Simulation summary

| Crystal | Symmetry | System | Method | Remark | Result |
|---|---|---|---|---|---|
| Ca3Al3NbSi2O14 | P321 | at 300 K | r²SCAN | - | wavenumber below which vibrational modes carry 50% of the heat current 124 cm⁻¹; wavenumber below which vibrational modes carry 90% of the heat current 465 cm⁻¹ |
| TiAl₁₀Ba₃O₂₀ | C2/m | - | r²SCAN | - | mean onsite force constant of the barium atoms 104 N/m; mean onsite force constant of the aluminum atoms 418 N/m; mean onsite force constant of the titanium atoms 384 N/m; mean onsite force constant of the oxygen atoms 270 N/m |
| AuNa₅O₄ | C2/m | - | r²SCAN | - | O a-axis RMS displacement at 298 K 0.108 angstrom; root mean square displacement (RMSD) of O along the crystallographic b axis at 298 K 0.090 angstrom; rms displacement of O along c at 298 K 0.110 angstrom |
| MnBiS₂Br | C2/m | 300 K | r²SCAN | - | wavenumber below which vibrational modes carry 50% of the heat current 32 cm⁻¹; wavenumber below which vibrational modes carry 90% of the heat current 124 cm⁻¹ |
| Mn₂CsP₂ | I4/mmm | - | r²SCAN | - | wavenumber shift per unit pressure of the highest-lying mode 6.1 cm-1/GPa; −d ln ω_max/d ln V 0.56; lowest mode gamma of vibrations at 50 cm-1 or higher 0.5; B 30 GPa |
| NiCO4 | P21 | - | r2SCAN+U and HSE06 | signs depend on the cell's orientation | piezoelectric strain tensor component d14 -0.2 pC/N; piezoelectric strain tensor component d16 -2.5 pC/N; piezoelectric strain tensor component d21 -0.6 pC/N; piezoelectric strain tensor component d22 0.5 pC/N; piezoelectric strain tensor component d23 -1.0 pC/N; piezoelectric strain tensor component d25 0.3 pC/N |
| SrSb₂O₄ | C2/m | 300 K | r2SCAN+rVV10 | - | wavenumber below which vibrational modes carry 50% of the heat current 46 cm⁻¹; wavenumber below which vibrational modes carry 90% of the heat current 324 cm⁻¹ |
| thulium oxyorthosilicate (Tm₂SiO₅) | P2₁/c | - | r²SCAN | - | Tm a-axis RMS displacement at 298 K 0.067 angstrom; root mean square displacement (RMSD) of Tm along the crystallographic b axis at 298 K 0.061 angstrom; rms displacement of Tm along c at 298 K 0.067 angstrom; Si a-axis RMS displacement at 298 K 0.062 angstrom; root mean square displacement (RMSD) of Si along the crystallographic b axis at 298 K 0.057 angstrom; rms displacement of Si along c at 298 K 0.063 angstrom |
| TiNb3O6 | R-3 | - | r2SCAN+U | - | specific heat capacity at 300 K 0.454 kJ/(kg K) |
| ordered Mg₂.₅Zn₀.₅N₂ | Pmmn | - | r²SCAN | - | calculated smallest direct gap 1.51 eV |
| rhombohedral BiAlO3 | R3c | holes | r2SCAN+SOC | - | Seebeck coefficient at 600 K and a carrier concentration of 1e+18 cm⁻³ 840 uV/K; Seebeck coefficient at 600 K and a carrier concentration of 1e+19 cm⁻³ 642 uV/K; Seebeck coefficient at 600 K and a carrier concentration of 1e+20 cm⁻³ 444 uV/K; Seebeck coefficient at 600 K and a carrier concentration of 1e+21 cm⁻³ 248 uV/K |
| wurtz-kesterite SnZnLi₂S₄ | - | - | r²SCAN | - | average phonon frequency of the Li atoms 329 cm⁻¹; average phonon frequency of the Zn atoms 144 cm⁻¹; average phonon frequency of the Sn atoms 147 cm⁻¹; average phonon frequency of the S atoms 240 cm⁻¹ |